Computed values

* wurtzite AlN (P6_3mc), substitutional B impurity at the Al site paired with an interstitial H atom, charge 0, spin 1/2, about Cs symmetry, nucleus: Al with 4 N at 1.88 to 1.92 Å and 1 B at 2.46 Å, 2.46 Å from the atom with the most spin, mean of 2 alike: HSE06 (remark: this charge is never the stable one; the isotropic part lacks core polarization) a_iso(²⁷Al) -9.16 MHz, ²⁷Al anisotropic hyperfine constant b (A∥ = a + 2b) 4.83 MHz
* α-Al2O3 (R-3c), Ca on Al's site next to interstitial H, charge +1, spin 1/2, about C1 symmetry, nucleus: Al with 6 O at 1.79 to 2.24 Å, 2.24 Å from the atom with the most spin: HSE06 (remark: the isotropic part lacks core polarization) a_iso(²⁷Al) -21.1 MHz, ²⁷Al anisotropic hyperfine constant b (A∥ = a + 2b) 0.42 MHz